Within PET-MAD-S 1.6 (machine-learned potential), WMo6 in #69 is found to have a volume per atom of 15.8 Å3/atom. BaSrOSe in #123 (6 GPa) was studied in SevenNet-l3i5 (machine-learned potential), where its volume per atom equals 25.1 Å3/atom. HfSe2 in #14 (biaxial ε_∥ = +1%, (100) plane) was studied in r2SCAN, where its volume per atom equals 23.6 Å3/atom. Within MACE-MPA-0 (machine-learned potential), FeCo3S8 in #148 is found to have a volume per atom of 13.4 Å3/atom.